DFT results

According to r²SCAN, RbHg<sub>2</sub>ScF<sub>8</sub> (P-1) has an effective mass of electrons of 0.74 m0.
According to r²SCAN, CsCrH<sub>4</sub> (C2/m) has an effective mass of electrons of 1.40 m0.
At the r²SCAN+U+rVV10 level, Cs3Ti2Br9 (Cmc21) shows an effective mass of electrons of 5.10 m0.
According to r²SCAN+U, FrCoO<sub>2</sub> (Cmcm) has an effective mass of electrons of 1.90 m0.
At the r²SCAN level, BaGe<sub>2</sub>O<sub>5</sub> (Cmce) shows an effective mass of electrons of 0.33 m0.
At the r²SCAN level, Ag<sub>2</sub>Zn(CO<sub>3</sub>)<sub>2</sub> (C2/m) shows an effective mass of electrons of 0.54 m0.
At the r²SCAN+rVV10 level, Na<sub>3</sub>PmBi<sub>2</sub>Te<sub>6</sub> (C2/m) shows an effective mass of electrons of 0.55 m0.
At the r²SCAN level, Ag<sub>3</sub>OsCl<sub>2</sub>F<sub>6</sub> (C2/m) shows an effective mass of electrons of 49.00 m0.
At the r²SCAN+U level, ZnMnCr<sub>2</sub>O<sub>6</sub> (R3) shows an effective mass of electrons of 4.10 m0.
At the r²SCAN level, K<sub>2</sub>Zr<sub>6</sub>O<sub>13</sub> (C2/m) shows an effective mass of electrons of 2.70 m0.
At the r²SCAN level, LaAsS3 (P21/m) shows an effective mass of electrons of 0.51 m0.
According to r²SCAN+rVV10, Cs<sub>2</sub>IrO<sub>2</sub>Cl<sub>4</sub> (I4/mmm) has an effective mass of electrons of 11.00 m0.